We ran r2SCAN+rVV10 on NH3 adsorbed on bare Ru(0001) (1.01 nm² cell) and found that its nearest-neighbor distance from the molecule's N to surface Ru is 2.20 Å and its q_Bader of the adsorbed molecule is 0.13 e.